Simulation summary

| formula | symmetry | system | theory | remark | result |
|---|---|---|---|---|---|
| CMgN2 | R-3m | -2% strain applied along the [0001] axis | TM | - | electron effective mass m* 0.97 m_e |
| Cu2GeTe3 | Imm2 | P = 2 GPa | WC | - | mean atomic volume 26.3 A^3/atom |
| Sc2TaCo | Imm2 | +1% biaxial strain in the (010) plane | HSEsol | - | computed band gap Eg 0.00 eV |
| AuBi2Ni9 | P4/mmm | constrained to the Ni9AuSn2 lattice | r2SCAN | - | magnetization M 0.12 Bohr magnetons per atom |
| AlO6RuSr2 | Fm-3m | - | LDA | not the ground state | electronic density of states near the Fermi level (within about 0.2 eV) 0.461 states/eV per atom; spin polarization near the Fermi level -0.31 %; maximum spin magnetic moment on a single atom 0.891 μ_B |
| In8AlGaAs10 | Cm | - | LDA | doubtful: it includes the strain energy of another functional's geometry | enthalpy of formation -0.24 eV per atom |
| Cl6InY | C2/c | - | rev-vdW-DF2 | - | energy at which optical absorption first reaches 10 per micrometre 3.951 eV; reflectance (589 nm) 10.99 %; index of refraction at 589 nm 1.992; optical extinction coefficient at a wavelength of 589 nm 0.000; index of refraction at 193 nm 2.098; optical extinction coefficient at a wavelength of 193 nm 0.716 |
| Fe2Ni5Pt | Cmmm | +1.5% equibiaxial strain in (001) | LDA | - | electronic density of states near the Fermi level (within about 0.2 eV) 0.880 states/eV per atom; spin polarization near the Fermi level -60.43 %; maximum spin magnetic moment on a single atom 2.823 μ_B |
| ClCsF2 | R-3m | - | PET-MAD-S 1.6 (machine-learned potential) | - | enthalpy of formation -1.81 eV per atom |
| In2Se | P-3m1 | - | r2SCAN | doubtful: it includes the strain energy of another functional's geometry | enthalpy of formation -0.38 eV per atom |
| Cl2Mg | - | ultrathin sheet, +0.5% equibiaxial in-plane strain | GLLB-SC | - | directionally averaged hole effective mass (harmonic mean) 1.147 m_e |
| CdCsSb | P6_3mc | - | PBEsol | without LO-TO splitting | highest-frequency Γ mode without LO–TO splitting 152 cm-1 |